With r2SCAN meta-GGA, we obtain for YS2 [C2/m] a modulus of rigidity of 33 GPa and a modulus of elasticity of 86 GPa.